| compound | space group | theory | density [g/cm³] | energy above competing phases [meV/atom] | cohesive energy [eV/atom] |
|---|---|---|---|---|---|
| trigonal K$_{5}$ZnAs$_{2}$Br | P3m1, No. 156 | r2SCAN meta-GGA | 2.51 | 30 | 2.29 |
| rhombohedral calcium hexafluoroplumbate | R-3, No. 148 | DFT (PBE) | 3.81 | -73 | 4.16 |